First-principles data

rev-vdW-DF2 gives an ordered monolayer of the sulfonic acid C18H38O3S (R-SO3H → RSO3* + ½ H2, R = octadecyl) on bare TiN(100) surface (4.48 molecules per nm², 2 per cell) (remark: this kind of calculation missed its lab check; such tilts were far too large) a mean tilt angle θ of the tails relative to the surface normal of 40 °.
rev-vdW-DF2 predicts that an ordered monolayer of the amine C12H27N (R-NH2 → RNH2*, R = dodecyl) on bare CoSi2(111), ending in a Si-Co-Si trilayer (4.1 molecules per nm², 2 per cell) (remark: this kind of calculation missed its lab check; such tilts were far too large; not every molecule is bonded to the surface) has a mean tilt angle θ of the tails relative to the surface normal of 42 °.
rev-vdW-DF2 predicts that an ordered monolayer of the carboxylic acid C7H6O2 (R-COOH → RCOO* + H*, R = phenyl, H* on a surface anion) on bare tetragonal SrTiO3(001), SrO-ended (4.95 molecules per nm², 3 per cell) (remark: this kind of calculation missed its lab check; such tilts were far too large) has a mean tilt angle θ of the tails relative to the surface normal of 15 °.
rev-vdW-DF2 predicts that an ordered monolayer of the thiol C6H6S (R-SH → RS* + H*, R = phenyl, H* on a surface anion) on bare rutile TiO₂(110) (5.23 molecules per nm², 2 per cell) (remark: this kind of calculation missed its lab check; sensitive to the slab's thickness; such tilts were far too large; not every molecule is bonded to the surface; protons moved, so the layer isn't quite the equation's product) has a mean tilt angle θ of the tails relative to the surface normal of 56.5 °.
rev-vdW-DF2 predicts that an ordered monolayer of the carboxylic acid C12H24O3 (R-COOH → RCOO* + ½ H2, R = 11-hydroxyundecyl) on bare RuAl(110) surface (3.19 molecules per nm², 2 per cell) (remark: this kind of calculation missed its lab check; r2SCAN+rVV10's magnetism here may be an artefact; such tilts were far too large) has a mean tilt angle θ of the tails relative to the surface normal of 57.5 °.
rev-vdW-DF2 predicts that an ordered monolayer of the sulfonic acid C10H5F17O3S (R-SO3H → RSO3* + H*, R = 1H,1H,2H,2H-perfluorodecyl, H* on a surface anion) on bare hexagonal La2O3(0001) (2.99 molecules per nm², 2 per cell) (remark: this kind of calculation missed its lab check; such tilts were far too large; includes a rearrangement of the surface) has a mean tilt angle θ of the tails relative to the surface normal of 40.5 °.
rev-vdW-DF2 gives an ordered monolayer of the carboxylic acid C7H6O2 (R-COOH → RCOO* + H*, R = phenyl, H* on a surface anion) on bare rutile SnO₂(110) (4.66 molecules per nm², 2 per cell) (remark: this kind of calculation missed its lab check; sensitive to the slab's thickness; such tilts were far too large) a mean tilt angle θ of the tails relative to the surface normal of 32.5 °.
rev-vdW-DF2 gives an ordered monolayer of the phosphonic acid C6H2F5O3P (R-PO(OH)2 → RPO3H* + H*, R = pentafluorophenyl, H* on a surface anion) on alpha-phase Al₂O₃ with a clean exposed (0001) plane (3.41 molecules per nm², 2 per cell) (remark: this kind of calculation missed its lab check; such tilts were far too large; protons moved, so the layer isn't quite the equation's product; includes a rearrangement of the surface) a mean tilt angle θ of the tails relative to the surface normal of 20 °.
rev-vdW-DF2 predicts that an ordered monolayer of the alcohol C10H5F17O (R-OH → RO* + H*, R = 1H,1H,2H,2H-perfluorodecyl, H* on a surface anion) on ZrO₂(1̄11) (monoclinic, clean surface) (3.38 molecules per nm², 3 per cell) (remark: this kind of calculation missed its lab check; such tilts were far too large; protons moved, so the layer isn't quite the equation's product) has a mean tilt angle θ of the tails relative to the surface normal of 35 °.
rev-vdW-DF2 predicts that an ordered monolayer of the alcohol C18H38O (R-OH → RO* + ½ H2, R = octadecyl) on bare Cu(100) surface (5.26 molecules per nm², 2 per cell) (remark: this kind of calculation missed its lab check; such tilts were far too large) has a mean tilt angle θ of the tails relative to the surface normal of 28 °.
rev-vdW-DF2 gives an ordered monolayer of the amine C4H11N (R-NH2 → RNH2*, R = butyl) on bare AlN(101̄0) surface (2.59 molecules per nm², 2 per cell) (remark: this kind of calculation missed its lab check; such tilts were far too large; protons moved, so the layer isn't quite the equation's product) a mean tilt angle θ of the tails relative to the surface normal of 85.5 °.
rev-vdW-DF2 predicts that an ordered monolayer of the carboxylic acid C7HF5O2 (R-COOH → RCOO* + ½ H2, R = pentafluorophenyl) on bare Ag(111) surface (3.47 molecules per nm², 2 per cell) (remark: this kind of calculation missed its lab check; such tilts were far too large) has a mean tilt angle θ of the tails relative to the surface normal of 37 °.
rev-vdW-DF2 predicts that an ordered monolayer of the carboxylic acid C13H26O2 (R-COOH → RCOO* + ½ H2, R = dodecyl) on clean β-Mo₂N(001) (3.69 molecules per nm², 2 per cell) (remark: this kind of calculation missed its lab check; r2SCAN+rVV10's magnetism here may be an artefact; such tilts were far too large) has a mean tilt angle θ of the tails relative to the surface normal of 47.5 °.
rev-vdW-DF2 predicts that an ordered monolayer of the phosphonic acid C7H9O3P (R-PO(OH)2 → RPO3H* + ½ H2, R = benzyl) on bare Ni(111) surface (4.81 molecules per nm², 2 per cell) (remark: this kind of calculation missed its lab check; such tilts were far too large) has a mean tilt angle θ of the tails relative to the surface normal of 20 °.
rev-vdW-DF2 gives an ordered monolayer of the sulfonic acid C6H6O3S (R-SO3H → RSO3* + H*, R = phenyl, H* on a surface anion) on bare GaN(101̄0) surface (2.43 molecules per nm², 2 per cell) (remark: this kind of calculation missed its lab check; such tilts were far too large) a mean tilt angle θ of the tails relative to the surface normal of 61.5 °.
rev-vdW-DF2 gives an ordered monolayer of the sulfonic acid C6H6O3S (R-SO3H → RSO3* + H*, R = phenyl, H* on a surface anion) on bare monoclinic HfO2(001) (2.53 molecules per nm², 2 per cell) (remark: this kind of calculation missed its lab check; such tilts were far too large; includes a rearrangement of the surface) a mean tilt angle θ of the tails relative to the surface normal of 56.5 °.